With rev-vdW-DF2, we obtain for the BF adsorbate on Pt(111) a minimum adsorbate–surface B–Pt distance of 2.11 Å and a d(B–F) in the adsorbate of 1.31 Å.